## R8 Si in R-3, +1% uniaxial strain along [0001]
GGA-PBE results
average lateral strain: -0.177 %

## trigonal elemental selenium in P3221, #154, +1.6% axial strain in the [11-20] direction
PBE+D3(BJ) results
average lateral strain: -0.374 %

## hexagonal titanium aluminum nitride (Ti4AlN3) in P63/mmc, #194, +3% axial strain in the [0001] direction
GGA-PBEsol results
average lateral strain: -0.530 %

## tetragonal hafnium zirconium titanium oxide (HfZr2TiO8) in P-42m, #111, -1.5% axial strain in the [001] direction
GGA-PBEsol results
average lateral strain: 0.433 %

## BaCaTi2O6 in P4/mmm, +2% uniaxial strain along [001]
GGA-PBEsol results
average lateral strain: -0.465 %

## rhombohedral CGeSiSn in R3m, #160, -1% axial strain in the [0001] direction
GGA-PBEsol results
average lateral strain: 0.163 %

## trigonal magnesium zinc oxide (MgZn3O4) in P3m1, #156, +3% axial strain in the [0001] direction
GGA-PBEsol results
average lateral strain: -0.931 %

## rhombohedral CHf4N4Ti in R3m, #160, -0.75% axial strain in the [11-20] direction
GGA-PBE results
average lateral strain: 0.190 %

## rhombohedral C8MoSi7 in R3m, #160, +0.5% axial strain in the [0001] direction
r²SCAN results
average lateral strain: -0.054 %

## tetragonal CHf4N2 in I-4m2, #119, -0.75% axial strain in the [110] direction
GGA-PBE results
average lateral strain: 0.227 %

## tetragonal Ge5Si3Sn2 in I-4m2, #119, -0.8% axial strain in the [110] direction
GGA-PBEsol results
average lateral strain: 0.236 %

## trigonal In4SSe3 in P3m1, #156, +1% axial strain in the [1-100] direction
PBE+D3(BJ) results
average lateral strain: -0.283 %

## tetragonal ThFe4Al8 intermetallic in I4/mmm, #139, -0.75% axial strain in the [110] direction
GGA-PBEsol results
average lateral strain: 0.173 %

## hexagonal yttrium nickel boride (YNi4B) in P6/mmm, #191, +1.5% axial strain in the [11-20] direction
GGA-PBEsol results
average lateral strain: -0.391 %

## tetragonal barium nickel sulfide (BaNiS2) in P4/nmm, #129, +1% axial strain in the [001] direction
GGA-PBE results
average lateral strain: -0.119 %

## trigonal Mg3Cd5 intermetallic in P3m1, #156, -3% axial strain in the [1-100] direction
GGA-PBEsol results
average lateral strain: 1.211 %

## B11 AgTi, +1.5% axial strain in the [001] direction
GGA-PBEsol results
average lateral strain: -0.575 %

## rhombohedral SSeZn2 in R3m, #160, +1.6% axial strain in the [0001] direction
GGA-PBEsol results
average lateral strain: -0.391 %

## 3R-molybdenum(IV) sulfide in R3m, #160, -1% axial strain in the [0001] direction
PBE+D3(BJ) results
average lateral strain: 0.058 %

## trigonal SSe3W2 in P3m1, #156, -0.75% axial strain in the [1-100] direction
r²SCAN+D3(BJ) results
average lateral strain: 0.140 %

## tetragonal Cu2PS2Sc in I4/mmm, #139, -3% axial strain in the [100] direction
GGA-PBEsol results
remark: doubtful
average lateral strain: 0.961 %

## Hf2NbO6 in P-3m1, -0.75% uniaxial strain along [1-100]
GGA-PBEsol results
average lateral strain: 0.299 %

## rhombohedral As2B5P3 in R3m, #160, +3% axial strain in the [0001] direction
GGA-PBEsol results
average lateral strain: -0.266 %

## orthorhombic niobium titanium oxide (Nb3TiO8) in Cmmm, #65, -3% axial strain in the [010] direction
GGA-PBE results
average lateral strain: 0.761 %

## rhombohedral niobium manganese cobalt antimonide (Nb2MnCoSb2) in R3m, #160, -3% axial strain in the [11-20] direction
GGA-PBE results
average lateral strain: 0.985 %

## trigonal C2HfSi in P3m1, #156, +1% axial strain in the [0001] direction
GGA-PBEsol results
average lateral strain: -0.330 %

## HfTiSe4 in P-3m1, +1% uniaxial strain along [11-20]
r²SCAN+D3(BJ) results
average lateral strain: -0.205 %

## trigonal As3In6P2Sb in P31m, #157, -3% axial strain in the [0001] direction
GGA-PBEsol results
average lateral strain: 0.748 %

## rhombohedral Mg2S4SeZn3 in R3m, #160, +1.5% axial strain in the [11-20] direction
GGA-PBE results
average lateral strain: -0.454 %

## rhombohedral Al4As3InP2 in R3m, #160, +2% axial strain in the [0001] direction
GGA-PBEsol results
average lateral strain: -0.424 %

## 2H-tungsten telluride, +1.5% axial strain in the [1-100] direction
rVV10 results
average lateral strain: -0.307 %

## rhombohedral rubidium lanthanum sulfide (RbLaS2) in R-3m, #166, +0.8% axial strain in the [0001] direction
GGA-PBEsol results
average lateral strain: -0.180 %